First-principles data

At the ωB97X-D3(BJ) level, the gas-phase insertion reaction of SiHCl with TiF4 giving Ti(SiHClF)F3 shows a Ti-F distance (broken bond, in the product) of 3.45 Å, a Ti-F Mayer bond order (broken bond, in the product) of 0.03, a Ti-Si distance (new bond in the product) of 2.55 Å, a Ti-Si Mayer bond order (new bond in the product) of 0.93, a Si-F distance (new bond in the product) of 1.60 Å and a Si-F Mayer bond order (new bond in the product) of 1.12.